Computed values

Formula & Space group & measured & Theory & Result \\
\hline
BaAlPaO$_5$ & C2/c, No. 15 & - & r2SCAN meta-GGA & average QTAIM atomic volume of Ba 24.9 Å³; average QTAIM atomic volume of Al 3.8 Å³; average QTAIM atomic volume of Pa 15.7 Å³; average QTAIM atomic volume of O 17.1 Å³ \\
Ca2La3 & R-3m & - & r2SCAN meta-GGA & imaginary dielectric function ε$_2$ (interband only) at 3 eV 5.4; imaginary dielectric function ε$_2$ (interband only) at 5 eV 2.3 \\
Li$_2$Sn(BO$_3$)$_2$ & P$\bar{3}$, No. 147 & - & r²SCAN+rVV10 & average electron effective mass 0.68 m0 \\
manganese(II) iodate & P2$_1$, No. 4 & Mn(IO3)2 (hexagonal): density = 4.934 g/cm³ (single crystal, from lattice constants, X-ray diffraction) & r2SCAN meta-GGA & modulus of rigidity (G) 19.4 GPa; elastic modulus 48.3 GPa; lateral contraction ratio ν 0.24; ρ$_{calc}$ 4.84 g/cc; B 23.0 GPa; universal anisotropy 3.0 \\
MgPt$_2$Zn$_2$Ga$_2$ & R$\bar{3}$m, No. 166 & - & r2SCAN meta-GGA & orbital-resolved DOS at E$_F$ for Pt 5d (eV⁻¹ per Pt atom) 0.14; orbital-resolved DOS at E$_F$ for Zn 3d (eV⁻¹ per Zn atom) 0.007; orbital-resolved DOS at E$_F$ for Ga 4s (eV⁻¹ per Ga atom) 0.062; orbital-resolved DOS at E$_F$ for Ga 4p (eV⁻¹ per Ga atom) 0.34 \\
RhGe2 & I4/mcm & - & r2SCAN meta-GGA & imaginary dielectric function ε$_2$ (interband only) at 3 eV 16; imaginary dielectric function ε$_2$ (interband only) at 5 eV 15 \\
Zr$_2$IrAl$_3$ & R$\bar{3}$m, No. 166 & - & r2SCAN meta-GGA & DOS at E$_F$ with SOC 0.50 per eV per atom; cohesive energy including spin-orbit coupling 5.55 eV per atom \\
NiMnSbO$_6$ & P$\bar{3}$1c, No. 163 & - & r²SCAN+U & average volume per atom 10.4 Å^3/atom \\
K$_3$NbTe$_2$S$_2$ & Fmm2, No. 42 & - & r²SCAN+rVV10 & electron m* (∥ b) 0.66 m0; a-axis electron effective mass 1.6 m0; electron effective mass along [001] 2.3 m0 \\
Rh$_4$CuAl$_3$ & R$\bar{3}$m, No. 166 & - & r2SCAN meta-GGA & density of electronic states at ε$_F$ 0.34 per eV per atom \\
nickel germanide & P6/mmm, No. 191 & - & r2SCAN meta-GGA & CIE 1976 lightness 79; a* (CIELAB colour) 1; CIELAB yellow-blue coordinate b* 14; C* 14 \\
Pd3Pt4Cu2 & C2/m & - & r2SCAN meta-GGA & Bader partial charge averaged over Pd sites 0.04 e; Bader partial charge averaged over Pt sites -0.24 e; Bader partial charge averaged over Cu sites 0.41 e \\
MgTiPtZn & F-43m & - & r2SCAN meta-GGA & Bader partial charge averaged over Mg sites 1.55 e; Bader partial charge averaged over Ti sites 1.25 e; Bader partial charge averaged over Pt sites -2.53 e; Bader partial charge averaged over Zn sites -0.27 e \\
BaSrTiS$_4$ & P2$_1$/m, No. 11 & - & r²SCAN+rVV10 & bulk elastic modulus 37 GPa \\
Ag$_2$HgSnS$_4$ & I$\bar{4}$2m, No. 121 & Ag2HgSnS4 (orthorhombic): band gap = 1.45 eV (77 K); Ag2HgSnS4 (wurtzite-stannite, Pmn21): band gap = 1.32 eV & HSE06 hybrid DFT & theoretical minimum vertical gap between the valence and conduction bands 0.95 eV; theoretical E$_{gap}$ with SO coupling 0.93 eV; theoretical minimum vertical band gap in the presence of SOC 0.93 eV \\
GdNiZn & P$\bar{6}$2m, No. 189 & - & r2SCAN meta-GGA & Bader partial charge averaged over Gd sites 1.37 e; Bader partial charge averaged over Ni sites -1.03 e; Bader partial charge averaged over Zn sites -0.34 e \\